We ran r2SCAN on Ca at the Si position (CaSi) in 4H-SiC (polytype 4H, defect charge -2, Si position with 4-fold C coordination at 1.88-1.89 Å) (remark: such values missed their lab check; the frozen core may make Si's shifts 10 to 20% too large) and found that its initial-state ΔE$_{B}$(Si 2p) w.r.t. perfect crystal (avg. of 5 atoms at r = 3.1 Å from defect center, lower-valued of 2 site types at this r) is -1.00 eV, its mean Si 2p BE shift vs. defect-free bulk in the initial-state approximation (4 atoms 3.1 Å from the defect centre, higher-valued of 2 groups at this distance) is -0.95 eV and its defect-induced change in the 2p binding energy of one silicon atom 3.2 Å from the center of the defect (initial-state model, relative to the perfect crystal) is -0.89 eV.